Computed values

cubic RbCo4Sb12 (Im-3, no. 204) by r2SCAN+rVV10 → magnetic moment per atom 0.1 μ_B/atom
TaRhSi (Pnma) by DFT (r2SCAN) → magnetic moment per atom 0.0 μ_B/atom
CsAsBr4 (P-1) by r2SCAN+rVV10 → magnetic moment per atom 0.0 μ_B/atom
Zn32Ta15AsO72 (P3) by DFT (r2SCAN) → magnetic moment per atom 0.0 μ_B/atom
orthorhombic Rb2ZnO2 (Ibam, no. 72) by r2SCAN+rVV10 → magnetic moment per atom 0.0 μ_B/atom
orthorhombic Cd3TeSe2 (Cmc21, no. 36) by r2SCAN+rVV10 → magnetic moment per atom 0.0 μ_B/atom
tetragonal LaAlGe (I41md, no. 109) by DFT (r2SCAN) → magnetic moment per atom 0.0 μ_B/atom
hexagonal Er2CBi (P63/mmc, no. 194) by DFT (r2SCAN) (remark: 4f moments left out) → magnetic moment per atom 0.0 μ_B/atom
hexagonal RbMo3Te3 (P63/m, no. 176) by DFT (r2SCAN) → magnetic moment per atom 0.0 μ_B/atom
hexagonal antiperovskite Ba3SbN by r2SCAN+rVV10 → magnetic moment per atom 0.0 μ_B/atom
AlAsSe3 (Cmc21) by r2SCAN+rVV10 → magnetic moment per atom 0.0 μ_B/atom
rhombohedral MgAg3Sn (R-3m, no. 166) by r2SCAN+rVV10 → magnetic moment per atom 0.0 μ_B/atom
cubic Nb7Ga (Im-3m, no. 229) by DFT (r2SCAN) → magnetic moment per atom 0.0 μ_B/atom
Ce2Mg2Zn15 (R-3m) by DFT (r2SCAN) → magnetic moment per atom 0.0 μ_B/atom
orthorhombic Hf4B3C2 (Cmcm, no. 63) by r2SCAN+rVV10 → magnetic moment per atom 0.0 μ_B/atom
tetragonal Sc9O5Te5 (P4/n, no. 85) by r2SCAN+rVV10 → magnetic moment per atom 0.0 μ_B/atom